When monoclinic ordered Ta0.5Nb0.5Se3 (space group P2_1/m, monoclinic) is calculated with PBE, the formation energy from the elements is -0.65 eV atom⁻¹. When chalcopyrite copper aluminum disulfide is calculated with PBEsol, the high-frequency dielectric constant is 6.91, the lowest zone-center optical phonon frequency is 81 cm-1, the highest zone-centre phonon wavenumber with the longitudinal-optical (LO) correction is 479 cm-1 and the mean wavenumber of the polar vibrational modes is 331 cm-1. When rhombohedral BiCrF6 (space group R-3, rhombohedral) is calculated with r2SCAN+U, the average volume per atom is 11.3 Å^3/atom. We ran r2SCAN on monoclinic KNa2Al3F12 (space group C2, monoclinic) and found that its theoretical density is 2.59 g/cm3, its decomposition energy (negative if stable) is 50 meV per atom and its cohesive energy is 4.93 eV atom⁻¹.